Simulation summary

ordered In0.25Ga0.5Al0.25 (No. 47) by DFT-r2SCAN -> calculated bandgap energy 0.0 eV
MgNi2P2 (No. 139) by DFT-r2SCAN -> number of electrons in occupied 3d states per Ni atom 8.9, occupied Ni 3d band centre relative to EF -2.68 eV, number of electrons in occupied 3p states per P atom 4.0, occupied P 3p band centre relative to EF -5.47 eV